{"formula": "monoclinic VNbO4", "sg": "P2_1", "xc": "HSE06", "highest spin moment of any atom [μB]": 1.823}
{"formula": "rhombohedral MnGeO3 (manganese metagermanate)", "sg": "R3c", "case": "-3.6% (0001) biaxial strain", "xc": "MACE-MPA-0 (machine-learned potential)", "E_strain [meV atom⁻¹]": 34.27, "average of the two in-plane principal stresses (tension taken as positive) [GPa]": -14.66}